Computed values

[r2SCAN+rVV10] C₉H₁₄Cl₆N₂O₄ in P2₁, #4: minimum H–N interatomic distance = 1.04 Å, minimum C–H interatomic distance = 1.09 Å, minimum C–O interatomic distance = 1.24 Å, C–C nearest-neighbor distance = 1.51 Å, minimum C–Cl interatomic distance = 1.77 Å
[r²SCAN] InZnAgZr in Pmmm, #47: minimum Ag–In interatomic distance = 2.97 Å, minimum Zr–Zn interatomic distance = 2.97 Å
[r²SCAN] BiNiZr₃ in P2₁/m, #11: Ni–Ni nearest-neighbor distance = 2.37 Å, minimum Zr–Ni interatomic distance = 2.41 Å, minimum Zr–Bi interatomic distance = 3.00 Å
[r²SCAN] ZrCuAl in Imma: minimum Cu–Al interatomic distance = 2.57 Å, minimum Zr–Cu interatomic distance = 2.99 Å
[r²SCAN] La3Pt2Ge3 in Cmcm: Ge–Ge nearest-neighbor distance = 2.49 Å, minimum Pt–Ge interatomic distance = 2.55 Å, minimum La–Pt interatomic distance = 3.09 Å, minimum La–Ge interatomic distance = 3.15 Å
[r2SCAN+rVV10] PaTlCs₂S₄ in P2/m, #10: minimum Pa–S interatomic distance = 2.55 Å, minimum Tl–S interatomic distance = 3.12 Å, minimum Cs–S interatomic distance = 3.36 Å
[r²SCAN] Y2Ni3AlGe4 in P-4m2: minimum Ni–Ge interatomic distance = 2.32 Å, minimum Al–Ge interatomic distance = 2.51 Å, minimum Y–Ge interatomic distance = 3.05 Å
[r²SCAN] Rb4KF5 in I4/m: minimum K–F interatomic distance = 2.69 Å, minimum Rb–F interatomic distance = 2.77 Å
[r2SCAN+rVV10] VCu₂Se₄ in P4̄2m, #111: minimum V–Se interatomic distance = 2.30 Å, minimum Cu–Se interatomic distance = 2.38 Å
[r2SCAN+rVV10] AgS₂IO₈ in C2/m, #12: minimum S–O interatomic distance = 1.44 Å, minimum I–O interatomic distance = 2.16 Å, minimum Ag–O interatomic distance = 2.34 Å
[r2SCAN+rVV10] C4H2KN5O6 in P21/c: minimum N–H interatomic distance = 1.03 Å, minimum C–H interatomic distance = 1.08 Å, minimum O–N interatomic distance = 1.23 Å, N–N nearest-neighbor distance = 1.32 Å, minimum C–N interatomic distance = 1.33 Å, C–C nearest-neighbor distance = 1.39 Å
[r²SCAN] Ca5Pd6In in Immm: minimum Pd–In interatomic distance = 2.83 Å, minimum Ca–Pd interatomic distance = 2.92 Å
[r²SCAN] MoAgBa₂O₆ in C2/m, #12: minimum Mo–O interatomic distance = 1.91 Å, minimum Ag–O interatomic distance = 2.11 Å, minimum Ba–O interatomic distance = 2.75 Å
[r²SCAN] Pd₃W in Pmmn, #59: Pd–Pd nearest-neighbor distance = 2.70 Å, minimum W–Pd interatomic distance = 2.70 Å
[r²SCAN] Al₁₃Sr₇ in P3̄m1, #164: Al–Al nearest-neighbor distance = 2.70 Å, minimum Sr–Al interatomic distance = 3.32 Å
[r²SCAN] AlNb₄Ta₅ in C2/m, #12: minimum Ta–Nb interatomic distance = 2.80 Å, Ta–Ta nearest-neighbor distance = 2.81 Å, minimum Ta–Al interatomic distance = 2.82 Å
[r2SCAN+rVV10] FeHgCl₁₄ in C2, #5: minimum Fe–Cl interatomic distance = 2.11 Å, Cl–Cl nearest-neighbor distance = 2.26 Å, minimum Hg–Cl interatomic distance = 2.53 Å
[r²SCAN] weberite-type GaMgNa₂F₇: minimum Ga–F interatomic distance = 1.88 Å, minimum Mg–F interatomic distance = 1.93 Å, minimum Na–F interatomic distance = 2.21 Å
[r2SCAN+U] MoCeLi₂F₈ in P1̄, #2: minimum Li–F interatomic distance = 1.94 Å, minimum Mo–F interatomic distance = 2.06 Å, minimum Ce–F interatomic distance = 2.30 Å
[r²SCAN] Ni₂DySi₂ in I4/mmm, #139: minimum Ni–Si interatomic distance = 2.29 Å, minimum Dy–Si interatomic distance = 3.04 Å
[r2SCAN+rVV10] ZnY₃Te in C2/m, #12: Zn–Zn nearest-neighbor distance = 2.57 Å, minimum Y–Zn interatomic distance = 2.98 Å, Y–Y nearest-neighbor distance = 3.04 Å, minimum Y–Te interatomic distance = 3.08 Å
[r²SCAN] Bi₂Rh₃As in Cmc2₁, #36: minimum Rh–As interatomic distance = 2.42 Å, minimum Rh–Bi interatomic distance = 2.73 Å
[r2SCAN+rVV10] ordered K₁.₅Na₀.₅NpTe₃ in C2/m, #12: minimum Np–Te interatomic distance = 3.07 Å, minimum Na–Te interatomic distance = 3.23 Å, minimum K–Te interatomic distance = 3.41 Å
[r²SCAN] Gd₄Na₅Si₄O₁₆F in I4̄, #82: minimum Si–O interatomic distance = 1.62 Å, minimum Gd–O interatomic distance = 2.29 Å, minimum Na–O interatomic distance = 2.37 Å, minimum Gd–F interatomic distance = 2.54 Å